Simulation summary

| Formula | System | Method | Remark | Energy of the transition state relative to the neutral site alone and HCl in the gas [eV] |
|---|---|---|---|---|
| regular Si-Si bonding site near the interface of Si(001) with SiO2 | 0.2 Å into the amorphous SiO2 from interface 2, total charge 0, reaction: Si-Si + HCl → Si-Cl + H-Si | DFT (r2SCAN) | one path at one site in one model; an end point may not be fully relaxed; more than one step, with one saddle converged; not checked against measurements | 2.82 |